Zn2GeSiN4 (Pc, #7), +0.5% biaxial strain in the (100) plane; PET-OMat-S (machine-learned potential); strain-induced change in total energy: 0.721 meV/atom; average in-plane normal stress (+ tensile, − compressive): 2.008 GPa